The reaction N-H* + Sn(iPr)(NMe2)3 → N-Sn(iPr)(NMe2)2* + HNMe2 (first ligand exchange) on β-Si3N4(0001) functionalized with 6.0 NH2 and 6.0 NH per square nanometer (cell area 1.50 nm²) was studied in r2SCAN+rVV10 (remark: not checked against measurements), where its initial-state adsorption energy ΔE_ads (negative if energetically favourable) equals -0.94 eV, its E(separated products) − E(separated reactants) equals -0.60 eV, its reaction energy from separated reactants to separated products at the most favorable site found equals -0.71 eV and its reaction energy from isolated reactants to adsorbed products (before desorption) equals -0.21 eV. Within r2SCAN + Kubo-Greenwood on PBEsol geometries, a random distribution of Cu on the Hf sublattice of HfN in Fm-3m (2.9 defects per 100 lattice sites, i.e. 6% of the Hf sublattice, static lattice, directionally averaged) is found to have a residual resistivity ρ_0 of 15.1 μΩ cm and a ratio of residual resistivity ρ_0 to defect content of 5.2 μΩ cm per % of sites. The S_O–Ti_Hf center in monoclinic HfO2 (charge -2, spin 1, on the O site with 3 Hf at a mean 2.08 Å, about C1 symmetry, nucleus: O with 2 Hf at 1.99 to 2.03 Å and 1 Ti at 2.19 Å, 2.19 Å from the atom with the most spin) was studied in r2SCAN on HSE06 geometries (remark: in a test radical the isotropic part was over 25% off the all-electron value), where its isotropic part of the ¹⁷O hyperfine tensor equals -0.04 MHz and its ¹⁷O anisotropic hfi parameter (A∥ − a)/2 equals -0.53 MHz. K on Pb's site in PbZrO3 in Pbam (on the 4h site with 8 O neighbours at a mean 2.73 Å, with the pure elements as reservoirs) was studied in rev-vdW-DF2 with HSE06 band edges (remark: not checked against measurements), where its E_form (E_F at midgap) equals -1.58 eV and its ground-state defect charge for E_F − E_V = E_g/2 equals -1 e. A C atom (in a molecule with no bond to the surface; bonded to 2 C and Si) of intact adsorbed SiPh(OMe)3 on hydroxylated α-Al2O3(0001) (15.3 bridging OH/nm²) (surface coverage 0.73 nm⁻²) was studied in PBEsol ΔSCF on r2SCAN+rVV10 geometries (remark: not checked against measurements), where its core-level C 1s binding-energy shift (relative to C bonded to 2 C and Si in gaseous SiPh(OMe)3) equals -0.35 eV. Re diffusion by exchange with a vacancy in Zr in P6_3/mmc (substitutional on the Zr site, paired with V_Zr) was studied in PBEsol on r2SCAN geometries (remark: the same calculation in r2SCAN missed its lab check on differences between solutes), where its diffusion activation energy at the equilibrium vacancy concentration equals 2.94 eV and its Q at fixed vacancy concentration equals 0.76 eV. the dissociation of adsorbed MoOCl4 into adsorbed MoCl4 and O on CO-precovered Mo(110) (10.7 CO per nm²) (supercell area of 1.12 nm²) was studied in optB88-vdW//rev-vdW-DF2 (remark: the same calculation in rev-vdW-DF2 missed its lab check on clean surfaces' barriers; the layer rearranges into a higher form than its reference, and a lower one may exist; only an estimate, as no saddle converged; it binds differently on the clean surface), where its E_TS(covered) − E_TS(clean), both relative to the gas phase equals 5.63 eV. A Zn atom (bonded to 4 O; 3.99 Å from the defect) at an O vacancy (charge +2; the missing O was bonded to 1 In and 2 Ga; nearest metals Ga at 2.1 Å, Ga at 2.2 Å, In at 2.8 Å, In at 3.4 Å and In at 3.5 Å) in amorphous phase of In-Ga-Zn-O with 3:1:1 cation stoichiometry was studied in HSE06 on r2SCAN geometries (remark: such values missed their lab check; a learned potential made the glass), where its ⁶⁷Zn quadrupolar coupling constant C_Q equals -11.5 MHz. Within DFT-PBEsol, the band of the Si-Cl stretch of Cl bonded to Si (one mode per cell) at the reacting site before the step Cl* + H* → HCl(g) (at two bonded surface atoms (Si-Cl and Ge-H)) on otherwise H-passivated (110) surface of Si (1.3 nm² surface cell) (remark: not checked against measurements) is found to have a surface-normal component of the infrared intensity per cell of 13 km/mol. Within DFT-r2SCAN, Ce-doped InGaZnO4 (R3m, 11.1% of In sites substituted, 1.4×10²¹ cm⁻³) (crystalline, separate Ga and Zn layers, periodic dopants (q = 0), undoped r2SCAN cell, w/o SOC) (remark: not checked against measurements) is found to have a computed band gap E_g of the undoped host of 1.749 eV. Within r2SCAN on HSE06 geometries, the N_O–Zn_Sn center in rutile O2Sn in P4_2/mnm (charge -2, spin 1/2, about C2v symmetry, nucleus: Sn with 5 O at 2.07 to 2.10 Å and 1 N at 2.08 Å, 2.08 Å from the atom with the most spin, mean of 2 alike) is found to have a Voronoi atomic spin population ρ of -0.005 electrons. Within r2SCAN+rVV10, the etch step Cl2(g) → 2 Cl (each on 1 Cu), with the surface's Cu-Cu formed, and Cu-Cu and Cu-Cu parted (Cl2 breaking its Cl-Cl bond) on adsorbate-free Cu2O(111) (cell area 1.24 nm²) (remark: the surface is metastable, as it has a lower form) is found to have a zero-point term in the energy of reaction, referenced to the separated reactants of 0.03 eV. The F_O–H_i center in alpha-OSn in P4/nmm (charge +2, C1 symmetry, local vibrational mode: the 3rd highest of 3, a bend or wag of H across its bond to O) was studied in PBEsol at r2SCAN's lattice, where its harmonic mode frequency ω (72-site supercell, Brillouin zone sampled at one point) equals 790 cm-1. Within DFT-HSE06, Zn on Ga's site next to Zn on Ga's site in wurtzite GaN in P63mc (charge -1, spin 1/2, about Cs symmetry, nucleus: Ga with 4 N at 1.92 to 1.95 Å, 1.92 Å from the atom with the most spin) is found to have a ⁶⁹Ga nuclear quadrupole coupling eQV_zz/h of -5.32 MHz, a nuclear quadrupole coupling asymmetry η of 0.47, a Voronoi atomic spin population ρ of -0.005 electrons, a spin-up minus spin-down s occupation in the atom's PAW sphere of -0.005 electrons, a net p-electron spin within the atom's projector augmented-wave sphere of -0.010 electrons and a d-orbital spin population in the atom's PAW sphere of 0.008 electrons. An Au_In center in c-In2O3 (6-coordinate In site, mean In–O bond length 2.18 Å, spin-only moments 0 μB (charge +2) and 1 μB (charge +1)) was studied in HISS (remark: one charge is never the lowest (negative U); the carrier changes its orbital on the way; from an extrapolated curve; such barriers missed their lab check, and real ones can be far lower), where its classical e⁻ capture barrier (CCD curve crossing, q_initial = +2) equals 0.02 eV. A Ca_Ga center in β-Ga2O3 in C2/m (6-coordinate Ga site, mean Ga–O bond length 2.00 Å, spin-only moments 1 μB (charge 0) and 0 μB (charge -1)) was studied in HISS (remark: such barriers missed their lab check, and real ones can be far lower), where its classical e⁻ capture barrier (CCD curve crossing, q_initial = 0) equals 1.00 eV and its Marcus barrier height for electron trapping at the defect with charge 0 equals 1.17 eV. the reaction CH3CCHCCH3* → CH3CCHCCH2* + H* on Al-terminated NiAl(100) was studied in harmonic transition-state theory on r2SCAN+rVV10//rev-vdW-DF2 (remark: the same calculation in rev-vdW-DF2 missed its lab check on barriers), where its log₁₀ of the forward rate constant k_f (s⁻¹) at 200 °C equals 0.8, its log₁₀ of the forward rate constant k_f (s⁻¹) at 300 °C equals 2.9, its log₁₀ of the forward rate constant k_f (s⁻¹) at 400 °C equals 4.4 and its 300 °C reverse rate constant per site at unit coverages, log10(k/s⁻¹) equals 3.9. Within DFT-r2SCAN, Al2Pt in Fm-3m (fluorite phase, (111)[-1-12] shear deformation with the remaining strain components free to relax) (remark: this method missed its lab check; in r2SCAN an instability sets in before the peak) is found to have a theoretical strength in shear τ_th (first local maximum of the Cauchy stress) of 2.75 GPa and an ideal-strength-to-shear-modulus ratio of 0.069. An O atom (bonded to 1 In and 3 Zn; 3.40 Å from the defect) at interstitial H (charge -1; as H on metal; nearest metals Zn at 1.7 Å, Ga at 1.8 Å, In at 2.6 Å, Ga at 3.0 Å and Zn at 3.0 Å) in amorphous phase of In-Ga-Zn-O with 2:1:3 cation stoichiometry was studied in LAK on r2SCAN geometries (remark: such values missed their lab check; a learned potential made the glass; usually not the lowest form at this charge), where its electric quadrupole coupling constant C_Q of the O-17 nucleus equals 2.01 MHz. A surface O atom (bonded to 3 Zn, and to Sn of the adsorbate; level with the adsorbate-free surface's top heavy atom) beside the adsorbed product of the step O-H* + SnMe4 → O-SnMe3* + CH4 on hydroxylated wurtzite ZnO(0001) with a bridging OH density of 5.6 × 10¹⁴ cm⁻² (surface coverage 0.92 nm⁻²) was studied in r2SCAN ΔSCF on r2SCAN+rVV10 geometries (remark: its lab check passed, but had no case like this; the slab has an unscreened polarization field; the product may have lower forms), where its O 1s final-state shift vs. the substrate line equals 0.00 eV. Within ωB97M-V/C-PCM//B3LYP-D4, the aqueous cleavage of the Si-O bond of Si(CH3)F2-OSiH3 (a cluster model of a low-k organosilicate) by OH⁻ (3 further explicit waters, etchant at 1 mol/L, associative path) (remark: this method missed its lab check) is found to have a Gibbs free energy of the reactant complex relative to the separated reactants at 25 °C of 45.4 kJ/mol, a Gibbs free energy difference ΔG at 25 °C of transition state 1 (Si-O formation accompanied by H transfer) with respect to the sum of the isolated reactants of 40.4 kJ/mol, a ΔG(INT) vs. separated reactants (adduct, 25 °C) of -30.8 kJ/mol, a ΔG‡(TS2) with respect to the separated reactants for Si–O bond scission at 25 °C of 15.5 kJ/mol and a relative Gibbs energy of the post-reaction complex (25 °C, separated reactants as zero) of -18.4 kJ/mol. RuF5(ads) on Zn-precovered Ru(0001) with an Zn areal density of 15.7 × 10^14 cm⁻² (supercell area of 1.02 nm²) was studied in RPBE//rev-vdW-DF2 (remark: the same calculation in rev-vdW-DF2 missed its lab check on clean surfaces; an adsorbed state may be short-lived; it may split as it lands), where its binding energy to the surface (negative if bound) equals -1.39 eV and its ΔΔE_ads vs. clean surface (positive = weaker binding) equals 1.43 eV. Within HISS, the Zn_Ga–V_As center in ZB AsGa (total spin moment of 1 μB in the -1 charge state and 0 μB in the -2 charge state) (remark: one charge is never the lowest (negative U); such values missed their lab check) is found to have a vertical defect-to-conduction-band transition energy, initial charge -2 of 0.98 eV and a vertical emission energy for radiative hole capture at charge state -2 of 0.74 eV. The etch step (*Ge)3Ge(OH) + H2O(g) → (*Ge)2Ge(OH)2 + *GeH (H2O breaking the Ge-Ge back bond) on H-terminated Ge(111) (one H per surface Ge atom) (cell area 1.25 nm²) was studied in HSE06-D3(BJ)//r2SCAN+rVV10 with a ωB97M-V cluster correction (remark: r2SCAN+rVV10 missed its lab check on barriers), where its activation energy from the adsorbed state equals 2.26 eV, its barrier height relative to the separated reactants equals 1.92 eV and its reverse activation energy equals 1.26 eV. An ordered monolayer of the thiol C8H18S (R-SH → RS* + H*, R = octyl, H* on a surface anion) on uncoated MgO(100) substrate (4.55 molecules/nm², 2 per cell) was studied in rev-vdW-DF2 (remark: this kind of calculation missed its lab check; such changes were mostly too negative; protons moved, so the layer isn't quite the equation's product), where its ΔΦ (vacuum level shift, no band bending) equals 0.69 eV. the reaction AlCpCl* → AlCl* + (Cp)* on Al-terminated D023-ZrAl3(110) was studied in optB88-vdW//rev-vdW-DF2 (remark: this method puts whole depositions too far uphill), where its energy change of the surface reaction, each species adsorbed on its own equals 0.26 eV. Co on In's site in zinc-blende InAs in F-43m (charge -1, 3 unpaired electrons, no free-carrier scattering) was studied in r2SCAN + T-matrix and Boltzmann transport (remark: this method missed its lab check on dopants that give free carriers; the defect's scattering is probably a little low; leaves out scattering by the defect's spin or reorientation; the host's gap nearly or wholly closes in this functional), where its lattice thermal conductivity at 300 K for a defect concentration of 1 × 10¹⁷ cm⁻³ equals 24.2 W/m·K, its phononic thermal conductivity at 300 K with 1 × 10¹⁸ defects per cubic centimeter equals 24.1 W/m·K, its lattice heat conductivity for 1 × 10¹⁹ defects per cubic centimeter at 300 K equals 23.3 W/m·K, its phonon thermal conductivity at 300 K and a defect density of 1 × 10²⁰ cm⁻³ equals 18.7 W/m·K and its lattice part of the thermal conductivity at 300 K with 1 × 10²¹ defects per cm³ equals 9.62 W/m·K. Within PBE0-D3(BJ)//ωB97X-D3(BJ), the gas-phase dissociative electron attachment e⁻ + BPhCl2 → BCl2⁻ + Ph (remark: not checked against measurements) is found to have a minimum energy thermochemically required for the reaction at 0 K of 3.80 eV. Within DFT-r2SCAN, an O atom (bonded to 1 In, 1 Ga and 1 Zn; to 1 In, 2 Ga and 1 Zn without the defect; 2.69 Å from the defect) at an O vacancy holding one H (charge -1; as H on metal; the missing O was bonded to 3 Ga; nearest metals Ga at 1.7 Å, Ga at 2.0 Å, Ga at 2.2 Å, Ga at 3.0 Å and Zn at 3.3 Å) in a-InGaZnO4 (cooling rate 3 K/ps) (remark: not checked against measurements; a learned potential made the glass; metals trap two of the electrons, and in HSE06 such forms are almost never as stable as charge +1; without the cell's charged background, about 0.2 eV higher per unit of positive charge; with the core hole its sign may differ) is found to have an initial-state contribution to the O 1s binding energy shift from the average over O atoms in the defect-free film of -0.41 eV and a defect-induced initial-state shift in the O 1s binding energy of the same atom of -0.34 eV. Within HISS, extra O atom at an interstitial site near the amorphous HfO2/amorphous InGaZn4O7 interface (interface 2, 0.1 Å deep in a-InGaZn4O7, charge +2 bonded to 2 O, charge -2 bonded to 1 Ga + 1 Hf + 1 Zn) (remark: one site in one model; a metastable level in HSE06; the glass itself may hold the carrier; the same calculation in HSE06 missed its lab check) is found to have a trap energy E_T − E_V for the 0/-1 transition, with respect to the a-InGaZn4O7 valence band of 2.93 eV. An In atom (neighbours O at 2.10, 2.12, 2.17 and 2.32 Å; H at 1.77 Å; nearest metal In at 2.98 Å; 1.77 Å from the defect) at an O vacancy with one H 2.8 Å away (charge -1; as H on metal; the missing O was bonded to 3 In; the metals nearest to the vacant site are In at 1.4 Å, Zn at 2.0 Å, Zn at 2.4 Å, In at 2.5 Å and Zn at 3.2 Å) in amorphous ternary oxide containing indium and zinc in a mole ratio of 2 to 1 was studied in DFT-r2SCAN (remark: not checked against measurements; a learned potential made the glass; the structure isn't a minimum in HSE06; it may ionize in a larger cell; metals trap two of the electrons, and in HSE06 such forms are almost never as stable as charge +1; without the cell's charged background, about 0.2 eV higher per unit of positive charge; with the core hole its sign may differ), where its initial-state contribution to the In 1s binding energy shift from the average over In atoms in the defect-free film equals 0.32 eV and its defect-induced initial-state shift in the In 1s binding energy of the same atom equals 0.20 eV. Within DFT-r2SCAN, an O atom (bonded to 2 Ga and 1 Zn; 2.85 Å from the defect) at an O vacancy holding one H (charge -1; as H on metal; the missing O was bonded to 2 Ga and 1 Zn; nearest metals Ga at 1.9 Å, Zn at 2.1 Å, Ga at 2.6 Å, Zn at 3.0 Å and Zn at 3.1 Å) in amorphous ternary oxide containing gallium and zinc in a mole ratio of 1 to 1 (remark: not checked against measurements; a learned potential made the glass; metals trap two of the electrons; without the cell's charged background, about 0.2 eV higher per unit of positive charge; with the core hole its sign may differ) is found to have an initial-state contribution to the O 1s binding energy shift from the average over O atoms in the defect-free film of 0.03 eV and a defect-induced initial-state shift in the O 1s binding energy of the same atom of -0.14 eV.